With r²SCAN, we obtain for Y₃Rh₇Zn₂ (No. 166) an average Bader charge of Y of 1.72 e, an average Bader charge of Rh of -0.78 e and an average Bader charge of Zn of 0.15 e. With r²SCAN, we obtain for Sc₃HfRh₄ (No. 166) an average Bader charge of Sc of 1.58 e, an average Bader charge of Hf of 1.64 e and an average Bader charge of Rh of -1.60 e. Calculations on YIrH6 (R-3m) with r²SCAN yield an average Bader charge of Y of 2.13 e, an average Bader charge of Ir of -0.07 e and an average Bader charge of H of -0.34 e. With r²SCAN, we obtain for Fe₄Ni₃ (No. 191) an average Bader charge of Fe of 0.28 e and an average Bader charge of Ni of -0.37 e. With r²SCAN, we obtain for FeAuSb₄ (No. 14) an average Bader charge of Fe of 0.13 e, an average Bader charge of Au of -0.68 e and an average Bader charge of Sb of 0.14 e. With r2SCAN+rVV10, we obtain for BaBiTe₂F (No. 129) an average Bader charge of Ba of 1.57 e, an average Bader charge of Bi of 0.81 e, an average Bader charge of Te of -0.76 e and an average Bader charge of F of -0.86 e. With r²SCAN, we obtain for Ti₂RhSi₂ (No. 12) an average Bader charge of Ti of 1.37 e, an average Bader charge of Rh of -1.52 e and an average Bader charge of Si of -0.61 e. Calculations on Mg₂Au₄Ga (No. 12) with r²SCAN yield an average Bader charge of Mg of 1.63 e, an average Bader charge of Au of -0.97 e and an average Bader charge of Ga of 0.61 e. With r²SCAN, we obtain for La₄Ti₅Te₃O₂₄ (No. 1) an average Bader charge of La of 2.30 e, an average Bader charge of Ti of 2.31 e, an average Bader charge of Te of 3.09 e and an average Bader charge of O of -1.25 e. Calculations on AsCl₅ (No. 59) with r2SCAN+rVV10 yield an average Bader charge of As of 1.90 e and an average Bader charge of Cl of -0.38 e. Calculations on SrMg2Zn9 (R-3m) with r²SCAN yield an average Bader charge of Sr of 1.28 e, an average Bader charge of Mg of 1.54 e and an average Bader charge of Zn of -0.48 e. Calculations on Sr3PtO6 (R-3) with r²SCAN yield an average Bader charge of Sr of 1.61 e, an average Bader charge of Pt of 1.97 e and an average Bader charge of O of -1.13 e.